DFT results

## layered perovskite Sr₂VO₄, gallium atom occupying a vanadium lattice site, 1 in 5
PBEsol results
energy of substitution: 1.94 eV